According to RPBE//rev-vdW-DF2, an adlayer of CH3O on Al/Sc-terminated Al3Sc(111) (1.16 nm² cell) (remark: not checked against measurements; the surface itself rearranges; at best metastable in rev-vdW-DF2) has a mean formation energy per adsorbate (11.2 per nm², against CH4(g), H2O(g) and H2(g)) of 0.97 eV.